## Ba5GaSi2 (Fmmm), La substituting for Ba (13-fold site), 1 in 20
PBEsol results
substitution energy: -0.14 eV